Calculated properties

Calculations on B (interstitial) at the (111) Al3Sc // (0001) Ti coincidence interface (one solute atom per 0.87 nm², matched at 1:4 surface cells, rotated by 0°, Ti strained by -1.6% and -1.6%) with r2SCAN meta-GGA (remark: not checked against measurements; an idealized interface, with no sites tried inside the Ti; a lower, rearranged form isn't counted; the conductor would break within itself first) yield a free-surface segregation energy from an interstitial site in bulk Al3Sc (negative if bound), solute on the Al3Sc fracture surface of -1.01 eV.